Relaxed structures from a DFT study of these cases:
- an S vacancy with added F near the interface of h-BN on monolayer MoS2
- an S vacancy near the interface of h-BN on monolayer MoS2

They can include metastable forms and reference structures, such as a clean host or a free molecule. Learned potentials proposed many of the starting structures, and made any amorphous part.

A periodic cell (B126FMo26N126S51, charge -3), relaxed in r2SCAN+rVV10:
330
Lattice="11.4384 0 0 0 19.8119 0 0 0 16.3476" pbc="T T T"
S 0.862 3.711 1.438
S 9.121 4.489 1.439
S 10.018 1.398 1.53
S 3.902 2.902 1.533
S 6.075 5.201 1.511
S 3.019 5.977 1.509
S 11.36 6.743 1.505
S 8.264 7.511 1.509
S 5.193 8.259 1.524
S 2.116 9.023 1.529
S 10.468 9.786 1.531
S 7.387 10.547 1.538
S 4.307 11.309 1.543
S 1.225 12.074 1.546
S 9.585 12.835 1.546
S 1.626 0.618 1.564
S 6.972 2.114 1.554
S 6.504 13.6 1.553
S 3.42 14.367 1.558
S 0.341 15.13 1.556
S 8.704 15.891 1.551
S 5.616 16.653 1.563
S 2.535 17.423 1.573
S 10.908 18.198 1.57
S 7.815 18.949 1.562
S 4.722 19.691 1.577
Mo 10.509 3.242 2.889
Mo 1.251 5.459 3.039
Mo 9.588 6.224 3.036
Mo 11.296 0.169 3.126
Mo 8.303 0.875 3.123
Mo 5.21 1.652 3.113
Mo 2.103 2.432 3.058
Mo 7.414 3.935 3.051
Mo 4.326 4.699 3.068
Mo 6.514 6.98 3.064
Mo 3.44 7.744 3.074
Mo 0.353 8.507 3.069
Mo 8.711 9.268 3.078
Mo 5.628 10.028 3.084
Mo 2.551 10.794 3.087
Mo 10.903 11.556 3.089
Mo 7.829 12.322 3.094
Mo 4.743 13.085 3.099
Mo 1.662 13.852 3.101
Mo 10.018 14.613 3.099
Mo 6.951 15.379 3.104
Mo 3.853 16.143 3.114
Mo 0.78 16.902 3.113
Mo 9.134 17.667 3.104
Mo 6.057 18.425 3.117
Mo 2.955 19.195 3.13
F 9.889 0.968 4.578
S 7.001 2.18 4.647
S 3.863 2.933 4.625
S 0.729 3.652 4.574
S 9.208 4.375 4.561
S 6.091 5.197 4.609
S 2.992 5.957 4.617
S 11.351 6.712 4.594
S 8.276 7.472 4.615
S 5.197 8.241 4.625
S 2.11 9.005 4.625
S 10.47 9.767 4.628
S 7.389 10.531 4.633
S 4.307 11.294 4.638
S 1.224 12.059 4.639
S 9.586 12.824 4.642
S 6.507 13.589 4.645
S 1.617 0.697 4.658
S 3.418 14.353 4.652
S 0.336 15.115 4.654
S 8.707 15.886 4.653
S 5.62 16.639 4.66
S 2.529 17.412 4.67
S 10.895 18.179 4.651
S 7.815 18.927 4.659
S 4.734 19.702 4.668
N 8.739 0.11 7.95
N 6.288 0.581 7.948
B 9.012 1.525 7.948
B 6.562 1.997 7.941
N 5.471 2.94 7.946
B 5.744 4.355 7.939
N 4.653 5.298 7.943
B 4.926 6.713 7.926
N 6.288 7.185 7.931
N 3.836 7.657 7.937
B 6.56 8.6 7.934
B 4.109 9.072 7.941
B 1.658 9.543 7.949
B 10.645 10.015 7.944
B 0.841 18.507 7.946
B 9.828 18.979 7.937
N 11.191 19.45 7.948
B 4.926 0.109 7.952
B 2.474 0.583 7.96
B 0.024 1.054 7.956
N 3.836 1.054 7.959
N 1.385 1.526 7.989
N 10.374 1.997 7.965
B 4.108 2.469 7.95
N 7.923 2.468 7.971
B 1.657 2.941 7.996
N 3.019 3.413 7.987
B 10.646 3.411 8
N 0.568 3.884 8.033
B 8.196 3.882 7.977
N 9.557 4.354 8.021
B 3.291 4.827 7.968
N 7.106 4.826 7.964
B 0.84 5.298 8.016
N 2.201 5.77 7.999
B 9.828 5.768 8.008
B 7.378 6.24 7.952
N 11.189 6.241 8.026
N 8.739 6.712 7.988
B 2.474 7.184 7.96
B 0.023 7.655 7.981
N 1.384 8.128 7.971
B 9.011 8.127 7.96
N 10.372 8.599 7.969
N 7.922 9.072 7.951
N 5.471 9.545 7.954
N 3.02 10.016 7.964
N 0.569 10.487 7.951
B 8.193 10.488 7.961
B 5.743 10.96 7.994
N 9.555 10.96 7.958
B 3.293 11.431 7.995
N 7.105 11.432 8.009
B 0.842 11.902 7.96
N 4.654 11.903 8.04
N 2.204 12.374 8.005
B 9.827 12.375 7.966
B 7.376 12.847 8.031
N 11.19 12.846 7.967
N 8.738 13.318 8.013
B 2.476 13.789 8.024
B 0.024 14.261 7.97
N 1.387 14.732 8.002
B 9.01 14.733 8
N 10.372 15.204 7.975
N 7.92 15.676 8.035
B 1.659 16.147 7.987
N 3.02 16.618 8.026
B 10.645 16.619 7.951
N 0.569 17.09 7.955
B 8.193 17.091 7.987
B 5.742 17.562 8.014
N 9.555 17.562 7.954
B 3.292 18.034 7.986
N 7.104 18.034 7.994
N 4.653 18.505 7.994
N 2.203 18.978 7.963
B 7.378 19.449 7.951
B 4.926 13.318 8.068
N 6.287 13.789 8.086
N 3.837 14.26 8.08
B 6.559 15.204 8.065
B 4.109 15.675 8.059
N 5.47 16.147 8.075
N 0.025 1.051 11.242
B 1.387 1.523 11.243
N 9.012 1.523 11.239
N 6.561 1.995 11.244
B 10.374 1.995 11.236
N 4.11 2.466 11.245
B 7.923 2.466 11.237
N 1.659 2.938 11.237
B 5.472 2.938 11.242
B 3.021 3.409 11.239
N 10.646 3.409 11.229
B 0.57 3.881 11.232
N 8.195 3.881 11.232
N 5.744 4.353 11.238
B 9.557 4.353 11.229
N 3.293 4.825 11.238
B 7.106 4.824 11.235
N 0.842 5.297 11.232
B 4.654 5.296 11.239
B 2.204 5.768 11.236
N 9.829 5.768 11.231
N 7.378 6.24 11.236
B 11.191 6.24 11.233
N 4.927 6.712 11.241
B 8.74 6.711 11.236
N 2.476 7.184 11.241
B 6.289 7.183 11.241
N 0.025 7.655 11.239
B 3.838 7.655 11.244
B 1.387 8.127 11.243
N 9.012 8.127 11.242
N 6.561 8.598 11.247
B 10.374 8.598 11.244
N 4.11 9.07 11.25
B 7.923 9.07 11.248
N 4.927 0.108 11.259
B 8.74 0.108 11.25
N 2.476 0.579 11.253
B 6.289 0.58 11.254
B 3.838 1.051 11.252
N 1.659 9.542 11.251
B 5.472 9.542 11.252
B 3.021 10.014 11.254
N 10.646 10.014 11.253
B 0.57 10.485 11.256
N 8.196 10.485 11.256
N 5.744 10.957 11.259
B 9.557 10.957 11.258
N 3.293 11.429 11.262
B 7.106 11.429 11.261
N 0.842 11.9 11.264
B 4.655 11.901 11.264
B 2.204 12.372 11.266
N 9.829 12.372 11.265
N 7.378 12.844 11.267
B 11.191 12.844 11.267
N 4.927 13.316 11.27
B 8.74 13.316 11.268
N 2.476 13.787 11.272
B 6.289 13.787 11.271
N 0.025 14.259 11.271
B 3.838 14.259 11.273
B 1.387 14.731 11.273
N 9.012 14.731 11.271
N 6.561 15.203 11.273
B 10.374 15.203 11.271
N 4.11 15.675 11.275
B 7.923 15.675 11.272
N 1.659 16.146 11.273
B 5.472 16.146 11.274
B 3.021 16.618 11.273
N 10.646 16.618 11.269
B 0.57 17.09 11.268
N 8.195 17.09 11.269
N 5.744 17.561 11.271
B 9.557 17.561 11.265
N 3.293 18.033 11.27
B 7.106 18.033 11.266
N 0.842 18.505 11.262
B 4.655 18.505 11.267
B 2.204 18.976 11.262
N 9.829 18.976 11.256
N 7.378 19.448 11.257
B 11.191 19.448 11.253
B 10.647 3.408 14.432
N 0.569 3.879 14.41
N 9.557 4.35 14.416
B 0.841 5.293 14.441
B 9.829 5.764 14.447
N 11.19 6.237 14.435
N 8.74 0.106 14.547
B 0.025 1.05 14.518
N 1.386 1.522 14.506
B 9.014 1.521 14.516
N 10.375 1.993 14.468
B 4.109 2.465 14.55
N 7.924 2.464 14.506
B 1.658 2.937 14.477
N 5.472 2.936 14.546
N 3.02 3.408 14.499
B 8.197 3.879 14.481
B 5.745 4.351 14.54
B 3.292 4.823 14.511
N 7.107 4.822 14.503
N 4.654 5.294 14.535
N 2.202 5.766 14.475
B 7.379 6.236 14.521
N 8.74 6.708 14.484
B 2.474 7.18 14.523
B 0.024 7.65 14.501
N 1.385 8.123 14.519
B 9.012 8.123 14.527
N 10.373 8.595 14.524
N 7.923 9.068 14.544
N 5.472 9.541 14.547
N 3.021 10.012 14.544
B 8.194 10.483 14.548
B 5.744 10.956 14.52
B 3.294 11.427 14.527
N 7.105 11.428 14.509
N 4.655 11.899 14.486
N 2.205 12.37 14.527
B 7.377 12.843 14.501
B 4.927 13.314 14.472
N 8.739 13.314 14.523
B 2.477 13.785 14.522
N 6.288 13.786 14.456
N 3.838 14.256 14.471
N 1.387 14.728 14.548
B 9.011 14.729 14.543
B 6.56 15.2 14.485
B 4.11 15.671 14.498
N 7.921 15.672 14.512
N 5.471 16.143 14.482
N 3.021 16.614 14.532
B 5.743 17.558 14.534
N 7.105 18.03 14.545
B 4.927 0.106 14.575
B 2.475 0.579 14.557
N 6.289 0.577 14.566
N 3.837 1.05 14.56
B 6.562 1.993 14.554
B 4.927 6.709 14.556
N 6.289 7.18 14.552
N 3.837 7.653 14.551
B 6.561 8.596 14.558
B 4.11 9.068 14.557
B 1.659 9.538 14.555
B 10.646 10.01 14.563
N 0.57 10.482 14.562
N 9.556 10.955 14.557
B 0.843 11.898 14.567
B 9.828 12.37 14.562
N 11.191 12.842 14.568
B 0.025 14.257 14.574
N 10.373 15.2 14.572
B 1.659 16.143 14.565
B 10.646 16.616 14.59
N 0.57 17.087 14.588
B 8.194 17.087 14.553
N 9.556 17.559 14.578
B 3.293 18.03 14.561
B 0.842 18.503 14.583
N 4.654 18.501 14.552
N 2.204 18.974 14.569
B 9.829 18.975 14.572
B 7.378 19.446 14.566
N 11.191 19.447 14.558

A periodic cell (B126FMo26N126S51, charge -3), relaxed in r2SCAN+rVV10:
330
Lattice="11.4384 0 0 0 19.8119 0 0 0 16.3476" pbc="T T T"
S 1.688 0.634 1.435
S 10.861 18.113 1.442
S 9.972 1.393 1.512
S 6.91 2.152 1.532
S 3.821 2.931 1.516
S 0.684 3.678 1.55
S 6.008 5.213 1.54
S 9.536 12.828 1.546
S 3.382 14.36 1.543
S 0.302 15.102 1.522
S 8.657 15.887 1.525
S 5.597 16.668 1.543
S 2.514 17.398 1.512
S 7.786 18.984 1.543
S 4.728 19.691 1.52
S 9.111 4.429 1.559
S 2.907 5.96 1.561
S 11.29 6.724 1.566
S 8.208 7.494 1.555
S 5.122 8.254 1.558
S 2.048 9.015 1.564
S 10.413 9.778 1.562
S 7.33 10.541 1.558
S 4.252 11.306 1.558
S 1.176 12.066 1.556
S 6.457 13.598 1.551
Mo 11.358 0.1 2.889
Mo 2.048 2.389 3.044
Mo 0.739 16.899 3.044
Mo 2.951 19.19 3.045
Mo 8.24 0.942 3.104
Mo 5.134 1.659 3.075
Mo 10.389 3.111 3.111
Mo 7.322 3.932 3.086
Mo 4.251 4.692 3.089
Mo 1.148 5.436 3.118
Mo 9.526 6.226 3.106
Mo 6.444 6.983 3.1
Mo 3.368 7.74 3.108
Mo 0.288 8.504 3.113
Mo 8.651 9.272 3.107
Mo 5.568 10.034 3.106
Mo 2.496 10.8 3.108
Mo 10.852 11.566 3.102
Mo 7.779 12.33 3.099
Mo 4.695 13.094 3.1
Mo 1.62 13.86 3.092
Mo 9.979 14.622 3.079
Mo 6.91 15.388 3.09
Mo 3.825 16.148 3.081
Mo 9.121 17.683 3.051
Mo 6.041 18.451 3.097
S 1.542 0.632 4.572
F 9.621 1.692 4.573
S 6.874 2.165 4.635
S 3.788 2.906 4.617
S 0.716 3.602 4.645
S 9.085 4.428 4.634
S 6.006 5.197 4.643
S 1.174 12.082 4.647
S 9.539 12.849 4.641
S 6.462 13.609 4.644
S 3.376 14.378 4.64
S 0.294 15.148 4.627
S 8.677 15.917 4.62
S 5.588 16.666 4.636
S 2.487 17.426 4.604
S 10.868 18.264 4.565
S 7.833 18.961 4.634
S 4.685 19.702 4.631
S 2.924 5.948 4.65
S 11.281 6.721 4.663
S 8.201 7.493 4.654
S 5.128 8.25 4.652
S 2.051 9.017 4.657
S 10.409 9.786 4.654
S 7.332 10.548 4.65
S 4.254 11.313 4.653
B 4.944 0.112 7.923
N 8.758 0.113 7.917
B 2.493 0.585 7.927
N 6.307 0.584 7.922
B 0.043 1.057 7.93
N 3.855 1.057 7.936
B 9.031 1.528 7.927
B 6.58 2 7.926
B 4.126 2.472 7.945
N 5.489 2.943 7.943
B 0.042 14.264 7.95
B 1.677 16.15 7.945
B 10.663 16.622 7.915
N 0.587 17.093 7.912
N 9.573 17.565 7.919
B 3.31 18.037 7.943
B 0.859 18.51 7.902
N 2.221 18.981 7.921
B 9.847 18.982 7.901
B 7.396 19.452 7.919
N 11.209 19.453 7.91
N 1.404 1.529 7.962
N 10.392 2 7.954
N 7.941 2.471 7.957
B 1.675 2.943 7.996
N 3.037 3.415 7.996
B 10.664 3.413 8.009
B 8.214 3.885 7.982
B 5.761 4.358 7.952
N 9.575 4.357 8.038
B 3.309 4.829 7.994
N 7.124 4.829 7.977
N 4.671 5.301 7.971
N 2.219 5.773 8.037
B 9.847 5.771 8.038
B 7.396 6.243 7.975
B 4.944 6.716 7.958
N 8.758 6.715 8.014
B 2.492 7.187 8
N 6.306 7.188 7.958
B 0.041 7.657 8.019
N 3.854 7.66 7.973
N 1.403 8.13 8.009
B 9.029 8.13 7.989
B 6.578 8.603 7.962
N 10.391 8.602 8.001
B 4.127 9.075 7.97
N 7.94 9.075 7.978
B 1.676 9.546 7.976
N 5.489 9.548 7.979
N 3.038 10.019 7.986
B 10.663 10.017 7.968
N 0.587 10.489 7.969
B 8.212 10.491 7.984
B 5.761 10.963 8.011
N 9.573 10.962 7.978
B 3.311 11.434 8.003
N 7.123 11.435 8.026
B 0.86 11.905 7.963
N 4.673 11.906 8.046
N 2.222 12.377 8.001
B 9.845 12.378 7.973
B 7.395 12.85 8.037
N 11.208 12.848 7.964
N 8.756 13.321 8.014
B 2.495 13.792 8.003
N 1.405 14.734 7.971
B 9.028 14.736 7.985
B 6.578 15.207 8.045
N 10.39 15.207 7.95
B 4.128 15.678 8.025
N 7.939 15.679 8.013
N 5.489 16.15 8.045
N 3.039 16.621 7.981
B 8.212 17.094 7.955
B 5.761 17.565 7.98
N 7.122 18.037 7.96
N 4.672 18.508 7.957
N 0.587 3.886 8.051
B 0.858 5.3 8.052
N 11.207 6.243 8.067
B 4.945 13.321 8.061
N 6.306 13.793 8.081
N 3.855 14.263 8.057
N 4.943 0.109 11.23
B 8.756 0.109 11.223
N 2.492 0.58 11.225
B 6.305 0.58 11.23
N 0.041 1.052 11.22
B 3.854 1.052 11.23
B 1.403 1.524 11.226
N 9.028 1.524 11.225
N 6.577 1.996 11.234
B 10.39 1.996 11.226
N 4.126 2.467 11.238
B 7.939 2.467 11.234
N 1.675 2.939 11.236
B 5.488 2.939 11.241
B 3.037 3.41 11.242
N 10.662 3.411 11.236
B 0.586 3.882 11.242
N 8.211 3.882 11.245
B 9.573 4.354 11.246
B 1.403 14.732 11.249
B 10.39 15.204 11.245
N 4.126 15.675 11.247
B 7.939 15.675 11.245
N 1.675 16.147 11.238
B 5.488 16.147 11.244
B 3.037 16.619 11.238
N 10.662 16.619 11.233
B 0.586 17.09 11.23
N 8.211 17.091 11.235
N 5.76 17.562 11.237
B 9.573 17.562 11.229
N 3.309 18.034 11.231
B 7.122 18.034 11.232
N 0.858 18.505 11.222
B 4.671 18.506 11.232
B 2.22 18.977 11.225
N 9.845 18.977 11.221
N 7.394 19.449 11.227
B 11.207 19.449 11.219
N 5.76 4.354 11.252
N 3.309 4.826 11.255
B 7.122 4.825 11.254
N 0.858 5.298 11.256
B 4.671 5.297 11.259
B 2.22 5.769 11.261
N 9.845 5.769 11.259
N 7.394 6.241 11.265
B 11.207 6.241 11.262
N 4.943 6.713 11.269
B 8.756 6.712 11.267
N 2.492 7.185 11.271
B 6.305 7.184 11.271
N 0.041 7.656 11.272
B 3.854 7.656 11.273
B 1.403 8.128 11.274
N 9.028 8.128 11.274
N 6.577 8.599 11.276
B 10.39 8.6 11.274
N 4.126 9.071 11.277
B 7.939 9.071 11.276
N 1.675 9.543 11.276
B 5.488 9.543 11.276
B 3.037 10.015 11.276
N 10.663 10.015 11.275
B 0.586 10.487 11.274
N 8.212 10.486 11.275
N 5.76 10.958 11.274
B 9.573 10.958 11.273
N 3.309 11.43 11.272
B 7.122 11.43 11.272
N 0.858 11.902 11.269
B 4.671 11.902 11.27
B 2.22 12.373 11.266
N 9.846 12.373 11.266
N 7.395 12.845 11.265
B 11.207 12.845 11.262
N 4.943 13.316 11.263
B 8.756 13.317 11.261
N 2.492 13.788 11.258
B 6.305 13.789 11.26
N 0.041 14.26 11.252
B 3.854 14.26 11.256
N 9.028 14.732 11.25
N 6.577 15.204 11.251
B 10.663 3.406 14.448
N 0.585 3.878 14.43
N 6.305 13.783 14.447
B 4.942 0.103 14.541
N 8.756 0.104 14.518
B 2.491 0.576 14.516
N 6.305 0.575 14.54
B 0.041 1.048 14.484
N 3.853 1.048 14.527
N 1.402 1.52 14.468
B 9.03 1.519 14.502
B 6.578 1.99 14.544
N 10.391 1.991 14.454
B 4.125 2.463 14.533
N 7.94 2.462 14.505
B 1.674 2.935 14.466
N 5.488 2.934 14.544
N 3.035 3.406 14.491
B 8.213 3.877 14.506
N 9.573 4.349 14.455
B 3.307 4.821 14.521
N 7.123 4.82 14.537
B 0.857 5.292 14.468
N 2.218 5.764 14.495
B 9.845 5.763 14.489
N 11.206 6.235 14.473
N 8.756 6.706 14.529
B 2.49 7.178 14.549
B 0.04 7.649 14.533
N 1.401 8.122 14.547
B 5.76 10.954 14.541
B 3.31 11.425 14.545
N 7.122 11.426 14.524
N 4.671 11.897 14.501
N 2.221 12.368 14.536
B 7.393 12.841 14.499
B 4.943 13.312 14.47
N 8.755 13.312 14.512
B 2.493 13.783 14.513
N 3.854 14.254 14.458
N 1.403 14.726 14.524
B 9.027 14.727 14.515
B 6.576 15.198 14.46
N 10.389 15.199 14.537
B 4.126 15.669 14.469
N 7.937 15.67 14.477
B 1.676 16.141 14.524
N 5.487 16.141 14.451
N 3.037 16.612 14.489
B 10.662 16.614 14.543
N 0.586 17.085 14.535
B 8.21 17.085 14.511
B 5.759 17.556 14.498
N 9.572 17.557 14.525
B 3.309 18.028 14.516
N 7.121 18.028 14.508
B 0.858 18.501 14.532
N 4.67 18.499 14.511
N 2.22 18.972 14.518
B 9.845 18.973 14.529
B 7.394 19.443 14.535
N 11.207 19.445 14.514
B 5.76 4.348 14.557
N 4.669 5.292 14.555
B 7.395 6.234 14.561
B 4.942 6.707 14.585
N 6.305 7.178 14.589
N 3.852 7.651 14.579
B 9.028 8.121 14.564
B 6.577 8.594 14.592
N 10.389 8.593 14.556
B 4.126 9.066 14.587
N 7.939 9.066 14.578
B 1.675 9.537 14.581
N 5.488 9.539 14.578
N 3.037 10.01 14.571
B 10.662 10.009 14.586
N 0.585 10.481 14.583
B 8.21 10.482 14.569
N 9.572 10.954 14.572
B 0.858 11.897 14.577
B 9.844 12.369 14.563
N 11.207 12.84 14.565
B 0.041 14.256 14.553

A periodic cell (B126FMo26N126S51, charge -3), relaxed in r2SCAN+rVV10:
330
Lattice="11.4384 0 0 0 19.8119 0 0 0 16.3476" pbc="T T T"
S 1.835 0.487 1.433
S 11.007 17.967 1.441
S 10.12 1.243 1.508
S 7.057 2.004 1.528
S 3.967 2.784 1.512
S 0.833 3.529 1.545
S 6.154 5.066 1.536
S 9.682 12.681 1.544
S 6.605 13.45 1.549
S 3.53 14.211 1.542
S 0.448 14.955 1.521
S 8.803 15.739 1.524
S 5.745 16.52 1.542
S 2.662 17.251 1.511
S 7.933 18.835 1.541
S 4.875 19.544 1.518
S 9.261 4.279 1.555
S 3.053 5.812 1.557
S 0 6.576 1.562
S 8.356 7.347 1.551
S 5.269 8.107 1.554
S 2.196 8.868 1.56
S 10.561 9.632 1.559
S 7.478 10.395 1.556
S 4.4 11.158 1.556
S 1.324 11.919 1.554
Mo 0.067 19.767 2.887
Mo 2.195 2.241 3.041
Mo 0.885 16.752 3.042
Mo 3.098 19.044 3.043
Mo 8.387 0.795 3.102
Mo 5.282 1.511 3.071
Mo 10.539 2.958 3.107
Mo 7.469 3.783 3.082
Mo 4.397 4.545 3.084
Mo 1.295 5.287 3.113
Mo 9.675 6.077 3.101
Mo 6.591 6.836 3.096
Mo 3.515 7.593 3.104
Mo 0.436 8.356 3.109
Mo 8.798 9.125 3.103
Mo 5.715 9.887 3.103
Mo 2.644 10.652 3.105
Mo 11 11.419 3.1
Mo 7.926 12.182 3.097
Mo 4.843 12.945 3.099
Mo 1.767 13.712 3.09
Mo 10.125 14.475 3.078
Mo 7.058 15.24 3.088
Mo 3.973 16 3.08
Mo 9.267 17.535 3.05
Mo 6.188 18.303 3.095
S 1.69 0.487 4.571
F 9.767 1.542 4.572
S 7.021 2.018 4.632
S 3.935 2.759 4.613
S 0.865 3.454 4.642
S 9.234 4.277 4.629
S 6.152 5.05 4.638
S 3.071 5.799 4.646
S 5.275 8.103 4.649
S 7.479 10.401 4.647
S 1.321 11.934 4.645
S 9.685 12.702 4.639
S 6.609 13.46 4.643
S 3.524 14.229 4.639
S 0.44 15.001 4.625
S 8.823 15.769 4.619
S 5.736 16.517 4.635
S 2.634 17.279 4.603
S 11.015 18.118 4.563
S 7.98 18.814 4.632
S 4.832 19.556 4.628
S 11.43 6.572 4.659
S 8.348 7.345 4.65
S 2.199 8.868 4.654
S 10.557 9.639 4.65
S 4.402 11.164 4.651
B 4.902 0.154 7.926
N 8.715 0.155 7.911
B 2.45 0.627 7.913
N 6.264 0.626 7.926
B -0.001 1.099 7.91
N 3.812 1.098 7.923
N 1.361 1.571 7.934
B 8.988 1.571 7.925
B 6.537 2.042 7.93
N 10.349 2.043 7.943
B 4.084 2.514 7.926
N 5.447 2.985 7.939
N 10.348 15.249 7.943
B 10.621 16.664 7.912
N 0.545 17.135 7.923
B 8.169 17.136 7.943
N 9.531 17.608 7.907
B 0.817 18.551 7.902
N 2.179 19.022 7.925
B 9.804 19.024 7.89
B 7.354 19.495 7.92
N 11.166 19.495 7.894
N 7.899 2.514 7.965
B 1.633 2.986 7.964
N 2.995 3.458 7.963
B 10.621 3.456 8
N 0.544 3.929 8.026
B 8.171 3.927 7.998
B 5.72 4.4 7.955
N 9.532 4.399 8.049
B 3.266 4.872 7.969
N 7.082 4.871 8
B 0.815 5.343 8.035
N 4.629 5.343 7.962
N 2.177 5.815 8.012
B 7.354 6.285 7.999
B 4.901 6.758 7.955
N 8.714 6.757 8.043
B 2.449 7.229 7.985
N 6.264 7.229 7.972
N 3.811 7.702 7.96
B 11.437 7.7 8.025
N 1.36 8.173 8.004
B 8.986 8.172 8.007
B 6.536 8.645 7.964
N 10.348 8.644 8.014
B 4.084 9.117 7.958
N 7.897 9.116 7.984
B 1.633 9.588 7.973
N 5.446 9.589 7.966
N 2.995 10.061 7.977
B 10.62 10.059 7.97
N 0.544 10.532 7.972
B 8.169 10.532 7.97
B 5.718 11.005 7.991
N 9.531 11.004 7.965
B 3.268 11.476 7.999
N 7.08 11.477 7.998
B 0.817 11.947 7.968
N 4.63 11.949 8.032
N 2.179 12.419 8.01
B 9.803 12.419 7.955
B 7.352 12.892 8.006
N 11.166 12.891 7.961
N 8.713 13.363 7.983
B 2.451 13.835 8.021
B 0 14.306 7.954
N 1.362 14.777 7.994
B 8.986 14.778 7.963
B 6.535 15.25 8.032
B 4.084 15.721 8.043
N 7.896 15.721 7.992
B 1.634 16.192 7.969
N 2.995 16.663 8.01
B 5.718 17.607 7.987
B 3.267 18.079 7.96
N 7.079 18.079 7.957
N 4.629 18.55 7.971
B 9.804 5.813 8.054
N 11.165 6.286 8.07
B 4.902 13.364 8.053
N 6.263 13.835 8.058
N 3.812 14.306 8.071
N 5.446 16.193 8.051
N 4.899 0.153 11.227
B 8.712 0.153 11.221
N 2.448 0.624 11.222
B 6.261 0.624 11.227
B 3.81 1.096 11.227
N 11.435 1.096 11.217
B 1.359 1.568 11.223
N 8.984 1.568 11.222
N 6.533 2.039 11.231
B 10.346 2.039 11.223
N 4.082 2.511 11.234
B 7.895 2.511 11.231
N 1.631 2.983 11.232
B 5.444 2.983 11.238
B 2.993 3.454 11.239
N 10.618 3.454 11.233
B 0.542 3.926 11.239
N 8.167 3.926 11.241
N 5.716 4.398 11.249
B 9.529 4.398 11.243
N 11.435 14.304 11.249
B 1.359 14.776 11.246
N 8.984 14.776 11.248
N 6.534 15.247 11.249
B 10.346 15.247 11.242
N 4.082 15.719 11.244
B 7.895 15.719 11.243
N 1.631 16.191 11.235
B 5.444 16.191 11.242
B 2.993 16.663 11.235
N 10.618 16.662 11.23
B 0.542 17.134 11.227
N 8.167 17.134 11.233
N 5.716 17.606 11.234
B 9.529 17.606 11.226
N 3.265 18.078 11.227
B 7.078 18.078 11.23
N 0.814 18.549 11.219
B 4.627 18.549 11.229
B 2.176 19.021 11.222
N 9.801 19.021 11.219
N 7.35 19.493 11.225
B 11.163 19.493 11.217
N 3.265 4.87 11.251
B 7.078 4.869 11.25
N 0.814 5.341 11.252
B 4.627 5.341 11.255
B 2.176 5.813 11.257
N 9.801 5.813 11.255
N 7.35 6.285 11.261
B 11.163 6.285 11.259
N 4.899 6.756 11.265
B 8.712 6.756 11.262
N 2.448 7.228 11.267
B 6.261 7.228 11.267
B 3.81 7.7 11.269
N 11.436 7.7 11.268
B 1.359 8.172 11.27
N 8.984 8.172 11.27
N 6.533 8.643 11.272
B 10.346 8.643 11.27
N 4.082 9.115 11.273
B 7.895 9.115 11.272
N 1.631 9.587 11.273
B 5.444 9.587 11.273
B 2.993 10.059 11.272
N 10.619 10.059 11.272
B 0.542 10.53 11.27
N 8.168 10.53 11.272
N 5.716 11.002 11.271
B 9.529 11.002 11.269
N 3.265 11.473 11.269
B 7.078 11.474 11.269
N 0.814 11.945 11.265
B 4.627 11.945 11.267
B 2.176 12.417 11.263
N 9.802 12.417 11.263
N 7.351 12.889 11.263
B 11.163 12.889 11.259
N 4.899 13.36 11.261
B 8.712 13.361 11.258
N 2.448 13.832 11.255
B 6.261 13.832 11.257
B 3.81 14.304 11.253
B 10.616 3.453 14.45
N 0.539 3.925 14.446
N 9.527 4.396 14.436
N 3.808 14.301 14.441
B 4.08 15.716 14.446
N 5.441 16.188 14.442
B 4.897 0.149 14.531
N 8.71 0.151 14.52
B 2.445 0.622 14.523
N 6.259 0.621 14.53
N 3.807 1.093 14.531
B 11.433 1.095 14.5
N 1.356 1.566 14.493
B 8.983 1.566 14.499
B 6.532 2.037 14.533
N 10.344 2.038 14.462
B 4.079 2.509 14.545
N 7.894 2.509 14.49
B 1.628 2.981 14.492
N 5.442 2.98 14.539
N 2.99 3.453 14.517
B 8.166 3.923 14.483
B 5.715 4.395 14.546
B 3.262 4.867 14.538
N 7.077 4.867 14.507
B 0.811 5.339 14.475
N 2.172 5.811 14.51
B 9.799 5.81 14.464
B 7.349 6.281 14.528
N 11.16 6.282 14.46
N 8.71 6.753 14.491
B 11.432 7.696 14.519
N 1.355 8.168 14.544
B 8.982 8.168 14.538
N 10.343 8.64 14.534
B 3.264 11.472 14.544
N 7.075 11.472 14.546
N 4.625 11.944 14.511
N 2.175 12.415 14.522
B 7.347 12.888 14.525
B 4.897 13.359 14.475
N 8.709 13.359 14.539
B 2.447 13.83 14.49
N 6.258 13.83 14.466
B 11.434 14.302 14.543
N 1.358 14.772 14.494
B 8.981 14.774 14.534
B 6.53 15.245 14.471
N 10.344 15.245 14.539
N 7.891 15.717 14.495
B 1.63 16.188 14.491
N 2.991 16.659 14.452
B 10.616 16.66 14.539
N 0.54 17.131 14.511
B 8.164 17.132 14.52
B 5.713 17.602 14.486
N 9.526 17.603 14.534
B 3.263 18.074 14.489
N 7.074 18.075 14.507
B 0.812 18.547 14.521
N 4.624 18.546 14.491
N 2.174 19.017 14.503
B 9.799 19.019 14.535
B 7.348 19.49 14.531
N 11.161 19.491 14.521
N 4.624 5.338 14.557
B 4.897 6.753 14.581
B 2.444 7.225 14.555
N 6.259 7.225 14.568
N 3.807 7.697 14.584
B 6.531 8.64 14.583
B 4.08 9.113 14.591
N 7.893 9.112 14.565
B 1.628 9.584 14.575
N 5.442 9.585 14.584
N 2.991 10.057 14.573
B 10.616 10.055 14.576
N 0.539 10.527 14.573
B 8.164 10.528 14.576
B 5.714 11.001 14.556
N 9.526 11 14.577
B 0.813 11.943 14.566
B 9.799 12.415 14.574
N 11.161 12.887 14.561
